SnHfSrBaO$_6$ (Pmmm) (uniaxial strain ∥ [010]: -0.8%) was studied in r2SCAN+SOC, where its energy relative to the unstrained cell equals 0.719 meV/atom and its uniaxial stress, positive in tension equals -2.062 GPa.

Pb$_2$RbPBr$_2$ (P$\bar{6}$m2) (+2% (0001) biaxial strain) was studied in RPBE, where its energy relative to the unstrained cell equals 3.862 meV/atom and its mean in-plane stress, positive in tension equals 0.839 GPa.

tetragonal NaNbO3 (P4/mbm) (+1% biaxial strain in the (110) plane) was studied in GGA-PBE, where its energy relative to the unstrained cell equals 2.817 meV/atom and its mean in-plane stress, positive in tension equals 3.986 GPa.

Within PBEsol+D3, ordered Mg$_{0.5}$Zn$_{0.5}$O (R$\bar{3}$m) (uniaxial strain ∥ [0001]: +2%) is found to have an energy relative to the unstrained cell of 3.383 meV/atom and a uniaxial stress, positive in tension of 5.721 GPa.

GeSi$_2$ (Imm2) ((001)-plane biaxial strain: +1.6%, cell clamped out of plane) was studied in Tersoff (force field), where its energy relative to the unstrained cell equals 6.640 meV/atom and its mean in-plane stress, positive in tension equals 3.082 GPa.

Li$_8$GeO$_6$ (P6$_3$cm) (uniaxial strain ∥ [1$\bar{1}$00]: -1%) was studied in rigid-ion Morse (force field), where its energy relative to the unstrained cell equals 0.301 meV/atom and its uniaxial stress, positive in tension equals -1.038 GPa.

Within PET-OMat-S (machine-learned potential), ordered Na$_{0.5}$Li$_{0.5}$S (P3m1) (+1.5% (0001) biaxial strain) is found to have an energy relative to the unstrained cell of 1.985 meV/atom and a mean in-plane stress, positive in tension of 1.029 GPa.

An atomically thin sheet of MoWTaS$_6$ (+2.4% in-plane biaxial strain) was studied in PET-OMAD-S (machine-learned potential), where its energy relative to the unstrained cell equals 16.13 meV/atom and its mean in-plane stress, positive in tension equals 3.508 N/m.

Within PET-OMat-S (machine-learned potential), TiNbBa$_2$O$_6$ (P4/mmm) (shear strain of +1.8% between the [100] and [001] directions) is found to have an energy relative to the unstrained cell of 1.340 meV/atom and a shear stress of 1.719 GPa.

NiRuHf$_2$ (P4/mmm) (+2% (001) biaxial strain) was studied in PET-OMAD-S (machine-learned potential), where its energy relative to the unstrained cell equals 9.529 meV/atom and its mean in-plane stress, positive in tension equals 4.543 GPa.

InSe (R3m) (+1.5% biaxial strain in the (0001) plane, other dimensions held) was studied in PBE+D3(BJ), where its energy relative to the unstrained cell equals 2.735 meV/atom and its mean in-plane stress, positive in tension equals 1.224 GPa.

InCdLa$_6$C$_2$ (P4/mmm) (+1.6% (110) biaxial strain) was studied in MACE-MPA-0 (machine-learned potential), where its energy relative to the unstrained cell equals 3.779 meV/atom and its mean in-plane stress, positive in tension equals 1.344 GPa.